Q: What does DFT-r2SCAN give for a complex of antisite P on the In sublattice and a Sn-on-In substitution in InP (lowest formation energy configuration for each q) (remark: the pair may not be bound)?
A: The lowest principal value of the elastic dipole (positive if it expands the crystal) (charge +2, Fermi level at the valence band top) is -6.1 eV, the middle principal value of the elastic dipole (positive if it expands the crystal) (charge +2, Fermi level at the valence band top) is -5.7 eV and the highest principal value of the elastic dipole (positive if it expands the crystal) (charge +2, Fermi level at the valence band top) is 3.2 eV.

Q: What does r2SCAN with semicore states give for an In atom (bonded to 6 O at 2.12 to 2.30 Å) in amorphous phase of In-Ga-Zn-O with 3:1:1 cation stoichiometry (quenched, defect-free, sample ID 8) (remark: such values missed their lab check, which had only other elements; a learned potential made the glass)?
A: The quadrupole coupling C_Q of ¹¹⁵In is 251 MHz.

Task: estimate the HSE06 on r2SCAN geometries result for an O atom (bonded to 2 Ga and 1 Zn; 2.58 Å from the defect) at interstitial H (charge -1; as a hydroxyl; nearest metals Ga at 2.5 Å, Zn at 2.5 Å, Ga at 2.5 Å, Ga at 2.5 Å and Ga at 2.7 Å) in amorphous phase of In-Ga-Zn-O with 1:4:1 cation stoichiometry (remark: such values missed their lab check; a learned potential made the glass; metals trap two of the electrons, and in HSE06 such forms are almost never as stable as charge +1; includes a lasting rearrangement of the glass).
Answer: quadrupole coupling C_Q of ¹⁷O 5.56 MHz

Q: What does PBE0-D3(BJ)//ωB97X-D3(BJ) give for an intermediate of the gas-phase ligand exchange PtF6 + SiCl4 → PtClF5 + SiCl3F (triplet, whose only reacting bonds are the old Pt-F and the new Si-F) (remark: not checked against measurements; strong spin-orbit coupling is left out)?
A: The enthalpy at 298 K relative to the separated reactants is -57.0 kJ/mol.

Task: estimate the TASK result for Zn on Hf's site near the interface of amorphous HfO2 on amorphous InGa3Zn2O8 (0.1 Å into the amorphous InGa3Zn2O8 from interface 1, at a site bonded to 6 O) (remark: one site in one model; includes a wider rearrangement of the stack; not converged with the cell's size; its depth differs with its charge; the same calculation in HSE06 missed its lab check).
Answer: effective correlation energy U (charge -1) 0.25 eV

Q: What does HSE06 on r2SCAN geometries give for a Ga atom (neighbours O at 1.82, 1.84 and 1.89 Å; H at 1.58 Å; nearest metal Ga at 2.98 Å; 1.58 Å from the defect) at an O vacancy holding two H (charge +2; as one H on metal and a hydroxyl; the missing O was bonded to 2 In and 1 Ga; nearest metals Ga at 1.8 Å, In at 2.3 Å, In at 2.9 Å, In at 3.7 Å and Ga at 3.7 Å) in amorphous In-Ga-O with In:Ga = 1:1 (remark: such values missed their lab check; a learned potential made the glass)?
A: The quadrupole coupling C_Q of ⁷¹Ga is -18.3 MHz and the field-gradient asymmetry η is 0.78.

Task: estimate the harmonic transition-state theory on RPBE//rev-vdW-DF2 result for Cu–CH3CH(CH2)CH3 bond scission in Cu(CH3CH(CH2)CH3)* on the Al/Cu-terminated (101) surface of θ-CuAl2, giving Cu* + CH3CH(CH2)CH3* (remark: the surface itself rearranges; only an estimate, as no saddle converged).
Answer: log10 of the backward rate constant in s⁻¹ (300 °C, per site at unit coverages) 9.4

Task: estimate the PBEsol on HSE06 geometries result for a complex of a Mg-on-Al substitution and a Zn-on-Al substitution in corundum (Al2O3) (+1 charge state, S = 3/2, symmetry close to C1).
Answer: net spin on all the Al atoms -0.01 electrons, net spin on all the Mg atoms 0.01 electrons, net spin on all the O atoms 2.83 electrons and net spin on all the Zn atoms 0.18 electrons